{"formula": "FePt3Ni12", "sg": "P4/mmm", "xc": "EAM (force field)", "volume [Å³/atom]": 11.3}